Simulation summary

Calculations on K on Hf's site in 1T-HfS2 [P-3m1] (with the pure elements as reservoirs) with hybrid DFT (HSE06) (remark: a lower state may be missing; a hybrid suits this metal reservoir poorly; not checked against measurements) yield a formation energy in the -3 charge state with the Fermi level at the valence band maximum of 9.38 eV.

With DFT (r2SCAN), we obtain for a H_i-O_i pair in o-HfO2 [Pca21, no. 29] (charge -1, at a 3-fold site of O, C1 symmetry, local vibrational mode: the 3rd highest of 3, a bend or wag of H across its bond to O) a harmonic vibrational wavenumber of 912 1/cm and a harmonic vibrational frequency with ¹⁸O substituted for ¹⁶O at the defect O atom of 910 1/cm.

Calculations on an O atom (bonded to 2 In and 1 Zn at 1.94 to 2.08 Å) in a-InZnO (In:Zn = 5:1) (melt-quench model no. 3, without defects) with r²SCAN with semicore states (remark: such values missed their lab check; a learned potential made the glass) yield a C_Q (e²qQ/h) of ¹⁷O of 3.97 MHz.

Calculations on Al(OH)F(H2O)–OAl(OH)2(H2O) + H3O⁺(aq) (Al–O acid hydrolysis, Al2O3 cluster model) (reactants plus 3 explicit H2O, etchant conc. 1 M, hydrolysis route) with LC-ωPBE-D3(BJ)/SMD//B3LYP-D4 (remark: this method missed its lab check; includes the metal's uptake of water; the metal may hold too few waters; forms with a further bridge, which can be much lower, were left out) yield a ΔG(separated reactants → product complex) at 25 °C of -36.2 kJ mol⁻¹.